Simulation summary

When aniline adsorbed on OH/H-terminated Si(100)-(2×1) (one of each per dimer, all OH on the same side of the dimer row) (cell footprint 1.18 nm²) is calculated with r²SCAN+rVV10, the change in the cell's dipole moment on adsorption (positive if its positive end points outward) is 0.16 e Å, the zero-point correction to the adsorption energy is 0.07 eV and the harmonic entropy of adsorption (250 °C, 1 bar) is -185 J/(mol K). We ran r²SCAN+rVV10 on (dimethylamino)trimethylsilane adsorbed on amorphous Ta2O5 film surface with an areal OH density of 4.7/nm² (cell footprint 1.27 nm²) (remark: one patch of a glass that a learned potential made; the slab has a lower form) and found that its change in the cell's dipole moment on adsorption (positive if its positive end points outward) is 0.18 e Å, its zero-point correction to the adsorption energy is 0.12 eV and its harmonic entropy of adsorption (250 °C, 1 bar) is -228 J/(mol K). When H2 adsorbed on a-HfO2 substrate with 6.7 OH per nm² after the Ru(DMBD)(CO)3 precursor has reacted to give surface-bound Ru(DMBD)(CO)2 and free CO (cell footprint 1.19 nm²) is calculated with r²SCAN+rVV10 (remark: one patch of a glass that a learned potential made; the precursor's own reaction is doubtful), the change in the cell's dipole moment on adsorption (positive if its positive end points outward) is -0.02 e Å, the zero-point correction to the adsorption energy is 0.06 eV and the harmonic entropy of adsorption (250 °C, 1 bar) is -76 J/(mol K). When MoO2Br2 adsorbed on bare C54-TiSi2(001) (1.57 nm² cell) is calculated with r²SCAN+rVV10 (remark: includes a rearrangement of the surface; the slab has a lower form), the change in the cell's dipole moment on adsorption (positive if its positive end points outward) is -0.50 e Å, the change in work function on adsorption is 0.55 eV, the zero-point correction to the adsorption energy is 0.03 eV and the harmonic entropy of adsorption (250 °C, 1 bar) is -218 J/(mol K).